According to revPBE, SrCaNb2O6 (space group #123) has a density of states within about 0.2 eV of the Fermi level of 0.256 states/eV per atom.
At the PBE level, Ge3C (space group #156) (+3.38% shear strain between [11-20] and [1-100]) shows a density of states within about 0.2 eV of the Fermi level of 0.146 states/eV per atom, an energy relative to the unstrained cell of 2.890 meV/atom and a shear stress of 1.574 GPa.
At the LDA level, ordered Hf0.5Ti0.5Te2 (space group #164) (-1.5% uniaxial strain along [11-20]) shows a density of states within about 0.2 eV of the Fermi level of 0.416 states/eV per atom.
At the r2SCAN+rVV10 level, Cu3Ag3Sn2 (space group #25) (+2% biaxial strain in the (001) plane) shows a density of states within about 0.2 eV of the Fermi level of 0.248 states/eV per atom.